DFT results

We ran HSE06 ΔSCF on r2SCAN+rVV10 geometries on a surface Ti atom (bonded to 5 O, and to Cl of the adsorbate; 1.6 Å below the adsorbate-free surface's top heavy atom; one of 2 alike) beside intact adsorbed SiHCl3 on hydroxylated anatase TiO2(001), with 4.7 terminal OH per nm² (coverage 0.78 per nm²) (remark: its lab check passed, but had no case like this; the real surface's full reconstruction is left out; less sure for a transition metal in a compound) and found that its Ti 2p3/2 binding energy shift relative to the substrate peak is -0.09 eV.
We ran PBEsol ΔSCF on r2SCAN+rVV10 geometries on a surface Ti atom (bonded to 3 N, and to O and C of the adsorbate; 0.8 Å above the adsorbate-free surface's top heavy atom) beside intact adsorbed hexafluoroacetylacetone (enol) on TiN(111), with a full layer of NH in the places of the next N (coverage 1.08 per nm²) (remark: its lab check passed, but had no case like this; an idealized termination; a bond of the surface opens) and found that its Ti 2p3/2 binding energy shift relative to the substrate peak is 0.42 eV.
When a Ti atom (bonded to 4 N, and to 2 Si of the surface) of intact adsorbed Ti(NMe2)4 on bare C54-TiSi2(001) (coverage 0.64 per nm²) is calculated with r2SCAN ΔSCF on r2SCAN+rVV10 geometries (remark: its lab check passed, but had no case like this; the thin slab distorts; the surface is metastable, as it has a lower form; partly dissociated, with a bond stretched by over 18%; less sure for a transition metal in a compound), the Ti 2p3/2 binding energy shift relative to the substrate peak is 1.70 eV, the initial-state contribution to the Ti 2p3/2 core-level shift relative to the substrate peak is 1.84 eV and the relaxation contribution to the Ti 2p3/2 chemical shift with respect to the substrate peak is -0.14 eV.